First-principles data

rev-vdW-DF2 gives GaAl2B3As6 (Cm) (remark: doubtful: it includes the strain energy of another functional's geometry) a mixing enthalpy with respect to Cm GaAl5As6 and Cm GaB5As6 of 101.2 meV atom⁻¹.